First-principles data

Q: What does RPBE//r2SCAN+rVV10 give for the reaction O-H* + O-SiH2(NHtBu)* → (O)2SiH2* + tBuNH2 (later ligand exchange; following O-H* + SiH2(NHtBu)2 → O-SiH2(NHtBu)* + tBuNH2; the grafted Si is bonded to one O of the surface) on a-SiO2 with 4.1 OH/nm² (in-plane supercell area 1.45 nm²) (remark: r2SCAN+rVV10 missed its lab check on barriers; may be largely strain; one patch of a glass that a learned potential made)?
A: The barrier height with respect to the start of the path is 0.54 eV, the Ea,rev (from adsorbed products) is 0.30 eV and the energetic span δE, max(Ej − Ei) with state j after state i, desorption included is 0.68 eV.

Task: estimate the r2SCAN+rVV10 result for t-phase HfO2 (P42/nmc) with 6.25% Al (cation-site basis) and 1.56% compensating O vacancies (O-site basis) (Hf30Al2O63 SQS supercell, one configuration, matched to the polar phase's (001) plane at -1% biaxial strain, own lowest-energy orientation) (remark: the tetragonal cell is distorted, and is tetragonal only on average).
Answer: Born effective charge Z* of Al (average) 3.09 e, Born effective charge Z* of Hf (average) 5.18 e and Born effective charge Z* of O (average) -2.56 e

Q: What does ωB97M-V//ωB97X-D3(BJ) give for the gas-phase dissociation AlMe2(OPh)⁻ → AlMe2⁻ + OPh (remark: not checked against measurements)?
A: The ΔE of dissociation at 0 K is 3.63 eV.

Q: What does DFT (r2SCAN) give for an O atom (bonded to 3 In and 1 Zn; to 2 In and 1 Zn without the defect; 3.49 Å from the defect) at interstitial H (charge +1; as a hydroxyl; nearest metals In at 2.6 Å, In at 2.6 Å, In at 2.7 Å, In at 2.8 Å and In at 2.8 Å) in amorphous In-Zn oxide (In:Zn = 1:1) (remark: not checked against measurements; a learned potential made the glass; includes a lasting rearrangement of the glass; without the cell's charged background, about 0.2 eV higher per unit of positive charge; with the core hole its sign may differ)?
A: The initial-state O 1s core-level shift (CLS) from the mean O binding energy in the defect-free film is 0.00 eV and the initial-state O 1s core-level binding energy shift relative to the same atom in the defect-free structure is 0.17 eV.

Q: What does r2SCAN+rVV10 give for t-phase HfO2 (P42/nmc) with 6.25% Y (cation-site basis) and 1.56% compensating O vacancies (O-site basis) (Hf30Y2O63 SQS supercell, one configuration, matched to the polar phase's (001) plane at +1% biaxial strain, own lowest-energy orientation) (remark: the tetragonal cell is distorted, and is tetragonal only on average)?
A: The CN_eff(Y) is 7.5, the mean bond distance of Y to its bonded neighbours is 2.321 Å, the CN_eff(Hf) is 6.3, the mean bond distance of Hf to its bonded neighbours is 2.119 Å, the CN_eff(O) is 3.2 and the mean bond distance of O to its bonded neighbours is 2.128 Å.

Task: estimate the B2GP-PLYP-D3(BJ)//ωB97X-D3(BJ) result for the gas-phase ion-pair formation e⁻ + HfF2Cl2 → HfFCl2⁺ + F⁻ + e⁻ (remark: not checked against measurements).
Answer: 0 K thermochemical threshold energy 11.38 eV

Q: What does PBEsol on r2SCAN+rVV10 geometries give for Sr3Ti2O7:Hf (Ruddlesden-Popper structure, 2 Hf in place of Ti per 2 f.u.) (lowest arrangement found, stress-free, space group Cc, the ideal Ruddlesden-Popper cell's axes a ≤ b) (remark: this method missed its lab check)?
A: The clamped-ion permittivity ε∞,a is 4.77, the optical dielectric constant along the b axis is 4.77 and the high-frequency relative permittivity parallel to the c axis is 4.72.

Q: What does r2SCAN ΔSCF on r2SCAN+rVV10 geometries give for an O atom (in ClMoO2; bonded to Mo, and to Si and Ti of the surface) of reacted MoO2Cl2 (split into ClMoO2 (on Si and Ti) and Cl (on Ti)) on bare C54-TiSi2(001) (coverage 0.64 per nm²) (remark: its lab check passed, but had no case like this; the thin slab distorts; the surface is metastable, as it has a lower form; other products may be lower)?
A: The O 1s XPS peak position on a Fermi-referenced binding-energy scale calibrated with one measured line is 530.52 eV.

Task: estimate the PBE0-D3(BJ)//ωB97X-D3(BJ) result for gaseous Nb(OEt)4 (name: tetraethoxoniobium) (remark: not checked against measurements).
Answer: vertical IE 5.96 eV, adiabatic IE 4.74 eV, EA_ad 0.39 eV and negative-ion vertical detachment energy 0.90 eV

Task: estimate the ωB97M-V//ωB97X-D3(BJ) result for gaseous CoCl2(NHMe2) (name: dichloro(dimethylamine)cobalt).
Answer: lowest-energy spin multiplicity 4

Q: What does LAK on r2SCAN geometries give for an O atom (bonded to 4 In at 2.15 to 2.33 Å) in In2O3 with an amorphous structure (quenched sample no. 4, free of defects) (remark: such values missed their lab check; a learned potential made the glass)?
A: The ¹⁷O NMR quadrupolar coupling parameter C_Q is 3.21 MHz.

Task: estimate the RPBE//r2SCAN+rVV10 result for the reaction Al(SCH3)2* + F* → AlF(SCH3)2(g) at the added Al atom (originally bonded to 5 F) on α-AlF3(01-12) with an added AlF3 monomer (1.92 nm² slab cell) (remark: not checked against measurements).
Answer: etch product desorption energy 1.64 eV